Calculated properties

BaCa in Cmmm, No. 65
functional: PBEsol
phonon-limited resistivity at 300 K: 44.3 μΩ cm

Ca2RuN2 in I4/mmm, No. 139
functional: PBEsol
phonon-limited resistivity at 300 K: 33.1 μΩ cm